First-principles data

[PBE] hexagonal Na-Ca-Cd compound Na₂CaCd₃ (space group P6₃/mmc): volumetric mass density = 4.03 g/cm^3, energy above the convex hull of competing phases = 96 meV per atom, cohesive energy E_c = 1.16 eV per atom, density of states at the Fermi level = 0.44 per eV per atom
[r²SCAN+U] triclinic rubidium iron bromide (Rb₂FeBr₄) (space group P1̄): volumetric mass density = 3.53 g/cm^3, energy above the convex hull of competing phases = -1 meV per atom